Computed values

Q: What does HSE06//r²SCAN+rVV10 give for the removal of one surface atom as GaF3(g) on GaN(10-10), with one F on each top Ga and one H on each top N, after adsorbing 1.0 HF per nm² (0.99 nm² cell) (remark: not checked against measurements; an upper bound)?
A: The removal energy at the easiest site found, with any ligands taken from the surface is 3.72 eV.

Task: estimate the r²SCAN+rVV10 result for the 180° domain wall on (21-30) in wurtzite CuI (an IDB* with a kink every 2½ cells, whose step moves those kinks) (remark: not checked against measurements; the functionals may have ended in unlike forms of the wall; a lower form on the path isn't counted).
Answer: DW energy 10.7 mJ/m²

Task: estimate the HISS result for Si dangling bond with three Si back-bonds in the presence of added NH2, near the Al2O3/Si(001) interface (0.9 Å deep in Si, interface 1, top Al2O3/Si(001) interface) (remark: one site in one model; the site was built around H, so may be tight; a lower structure may be missing; the passivant also bonds to other atoms; its depth differs with its charge; not checked against measurements).
Answer: dissociation energy into the defect plus a free NH2 radical (positive if bound), charge 0 conserved 3.80 eV, binding energy (bound if positive) w.r.t. the free NH2 radical, p-type limit with EF at the VBM of Si 3.62 eV, Eb (>0 bound, free NH2 radical reference) at midgap EF of Si 3.80 eV and passivation energy relative to a free NH2 radical (positive for binding), EF at the conduction-band edge of Si 3.26 eV

Q: What does r²SCAN give for S at the Cu(111)/Mo(110) coincidence interface (solute on the most compressed Cu site, 1 solute per 1.11 nm², 10:8 surface-cell match, 5.3° rotation, Mo strained 0.3% and -1.7%) (remark: not checked against measurements; an idealized interface, with no sites tried inside the Mo)?
A: The solute segregation energy, referenced to a substitutional site in bulk Cu (negative values favour segregation) is -0.04 eV.